First-principles data

With r2SCAN+rVV10, we obtain for TaFe2B2 (Cmmm) an energy of formation of -0.39 eV/atom.

With r2SCANh, we obtain for Bi15InO24 (P1) an energy of formation of -1.25 eV/atom.

Calculations on GdCuAl4 (Cmcm) with r2SCAN yield an energy of formation of -0.40 eV/atom.

With r2SCAN+rVV10, we obtain for ZnIn2SnSb4 (Pc) an energy of formation of -0.13 eV/atom.